According to transition-state theory on PBEsol with r²SCAN+rVV10's prefactor, a vanadium adatom on copper (111) (remark: the same calculation in r2SCAN+rVV10 missed its lab check on barriers; only a scale, as the barrier is under 3 kT) has a k<sub>hop</sub> per path along the easiest direction (T = 25 °C) of 8.2e+11 s⁻¹, a k<sub>hop</sub> per path along the easiest direction (T = 100 °C) of 9.6e+11 s⁻¹, a k<sub>hop</sub> per path along the easiest direction (T = 250 °C) of 1.1e+12 s⁻¹ and a k<sub>hop</sub> per path along the easiest direction (T = 400 °C) of 1.3e+12 s⁻¹. According to transition-state theory on PBEsol, an isolated copper adatom on the (111) surface of platinum subjected to 3% tensile biaxial strain (remark: not checked against measurements) has a k<sub>hop</sub> per path along the easiest direction (T = 25 °C) of 9.2e+08 s⁻¹, a k<sub>hop</sub> per path along the easiest direction (T = 100 °C) of 4.6e+09 s⁻¹, a k<sub>hop</sub> per path along the easiest direction (T = 250 °C) of 2.8e+10 s⁻¹ and a k<sub>hop</sub> per path along the easiest direction (T = 400 °C) of 7.8e+10 s⁻¹. At the transition-state theory on HSE06//r²SCAN+rVV10 with r²SCAN+rVV10's prefactor level, an isolated Pt adatom on monolayer WS<sub>2</sub> under 3% biaxial tensile strain (remark: the same calculation in r2SCAN+rVV10 missed its lab check on barriers) shows a k<sub>hop</sub> per path along the easiest direction (T = 25 °C) of 250 s⁻¹, a k<sub>hop</sub> per path along the easiest direction (T = 100 °C) of 30000 s⁻¹, a k<sub>hop</sub> per path along the easiest direction (T = 250 °C) of 6.9e+06 s⁻¹ and a k<sub>hop</sub> per path along the easiest direction (T = 400 °C) of 1.4e+08 s⁻¹. According to transition-state theory on rev-vdW-DF2 with r²SCAN+rVV10's prefactor, Ag on 1L 1T-ZrS<sub>2</sub> (one adsorbed atom) (remark: the same calculation in r2SCAN+rVV10 missed its lab check on barriers; only a scale, as the barrier is under 3 kT) has a k<sub>hop</sub> per path along the easiest direction (T = 400 °C) of 1.3e+11 s⁻¹. At the transition-state theory on HSE06//r²SCAN+rVV10 level, an isolated Ir adatom on monolayer MoS<sub>2</sub> under 3% biaxial tensile strain (remark: the same calculation in r2SCAN+rVV10 missed its lab check on barriers; the prefactor is assumed, and may be tenfold off) shows a k<sub>hop</sub> per path along the easiest direction (T = 25 °C) of 81 s⁻¹, a k<sub>hop</sub> per path along the easiest direction (T = 100 °C) of 16000 s⁻¹, a k<sub>hop</sub> per path along the easiest direction (T = 250 °C) of 6.8e+06 s⁻¹ and a k<sub>hop</sub> per path along the easiest direction (T = 400 °C) of 2.1e+08 s⁻¹. At the transition-state theory on PBEsol with r²SCAN+rVV10's prefactor level, a fluorine adatom on molybdenum (211) (remark: the same calculation in r2SCAN+rVV10 missed its lab check on barriers) shows a k<sub>hop</sub> per path along the easiest direction (T = 25 °C) of 1.6e+06 s⁻¹, a k<sub>hop</sub> per path along the easiest direction (T = 100 °C) of 3.5e+07 s⁻¹, a k<sub>hop</sub> per path along the easiest direction (T = 250 °C) of 1.2e+09 s⁻¹ and a k<sub>hop</sub> per path along the easiest direction (T = 400 °C) of 8.1e+09 s⁻¹. At the transition-state theory on RPBE level, a single Cr adatom on Fe(100) (remark: the same calculation in r2SCAN+rVV10 missed its lab check on barriers; functionals disagree on its spin) shows a k<sub>hop</sub> per path along the easiest direction (T = 25 °C) of 6e+06 s⁻¹, a k<sub>hop</sub> per path along the easiest direction (T = 100 °C) of 7.7e+07 s⁻¹, a k<sub>hop</sub> per path along the easiest direction (T = 250 °C) of 1.4e+09 s⁻¹ and a k<sub>hop</sub> per path along the easiest direction (T = 400 °C) of 6.9e+09 s⁻¹. According to transition-state theory on RPBE with r²SCAN+rVV10's prefactor, a single Si adatom on Zn(0001) (remark: the same calculation in r2SCAN+rVV10 missed its lab check on barriers) has a k<sub>hop</sub> per path along the easiest direction (T = 25 °C) of 5e+10 s⁻¹ and a k<sub>hop</sub> per path along the easiest direction (T = 100 °C) of 1.2e+11 s⁻¹.